compound & system & method & remark & result \\
\hline
clean MgO(100) & surface Mg atom (bonded to 5 O, and to O of the adsorbate; level with the adsorbate-free surface's top heavy atom) beside intact adsorbed H2O, coverage 0.71 × 10¹⁴ cm⁻² & r2SCAN on r2SCAN+rVV10 geometries & - & Bader charge on Mg in the ground state 1.68 e; Bader charge of Mg with the core hole (hole charge included) 2.29 e \\
silanol-terminated SiO2 (α-cristobalite, (101) face) with 4.9 single ≡Si–OH sites per nm² & Mg atom (bonded to 7 C, and to O of the surface) of intact adsorbed MgCp2, coverage 0.61 × 10¹⁴ cm⁻² & r2SCAN on r2SCAN+rVV10 geometries & partly dissociated, with a bond stretched by over 18% & Bader charge on Mg in the ground state 1.66 e; Bader charge of Mg with the core hole (hole charge included) 2.06 e; gain in QTAIM electron population of the adsorbate due to the core hole (exaggerates the charge transfer) 0.10 \\